Q: What does HISS give for near-interface P_Si in the Si₄O₅N₂/Si(001) system (site in the amorphous Si₄O₅N₂ film, 1.6 Å off interface 2, bonds to 1 nitrogen and 3 oxygen) (remark: one site in one model; one charge is only metastable; includes a wider rearrangement of the stack; the same calculation in HSE06 missed its lab check)?
A: The energy of the +1/0 charge transition level above the valence-band maximum of silicon is 1.81 eV, the energy of the +1/-1 charge transition level above the valence-band maximum of silicon is 1.78 eV and the energy of the 0/-1 charge transition level above the valence-band maximum of silicon is 1.74 eV.

Q: What does TASK give for H_i close to the Si(001)–Si₂N₂O boundary (5.6 Å deep in the Si from interface 1, bonds to 2 Si at charge +1 vs. 1 Si at charge -1) (remark: one site in one model; a metastable level in HSE06; the same calculation in HSE06 missed its lab check)?
A: The energy of the +1/0 charge transition level above the valence-band maximum of silicon is 0.72 eV.

Task: estimate the hybrid DFT (HSE06) result for an O vacancy near the interface of SiO2 on Si(110) (2.6 Å into the amorphous SiO2 from interface 2, at a site bonded to 2 Si) (remark: one site in one model; a metastable level; the carrier is trapped on other atoms nearby; its rebonding leaves an atom further out short of a bond; this method missed its lab check).
Answer: energy of the +2/+1 charge transition level above the valence-band maximum of silicon 0.20 eV, EC − Et (+2/+1, Si) 0.92 eV, Et − Ev (+2/+1), a-SiO₂ 3.80 eV and CTL (+2/+1) depth below the a-SiO₂ CBM 3.67 eV

Q: What does TASK give for interstitial Si near the interface of HfO2/SiO2 on Si(001) (1.7 Å into the amorphous SiO2 from interface 2, the first interface of SiO2 with HfO2, bonded to 2 O at charge +2, bonded to 3 O + 1 Si at charge 0) (remark: one site in one model; includes a wider rearrangement of the stack; the defect moves or rebonds away from this site; not converged with the cell's size; the same calculation in HSE06 missed its lab check)?
A: The energy of the +1/0 charge transition level above the valence-band maximum of silicon is 0.26 eV.

Q: What does DFT (r2SCAN) give for an O vacancy near the HfO₂-on-Si(001) interface after S addition to the defect (d = 0.3 Å from interface 1 (upper Si(001)/a-HfO₂ interface) into amorphous HfO₂) (remark: one site in one model; includes a wider rearrangement of the stack; the same calculation in HSE06 missed its lab check)?
A: The energy of the +2/0 charge transition level above the valence-band maximum of silicon is 0.31 eV.